With GGA-PBE, we obtain for L12-ordered Au3Cu(111) surface (6.9 Å film) a density of states within about 0.2 eV of the Fermi energy of 0.430 states/eV per atom.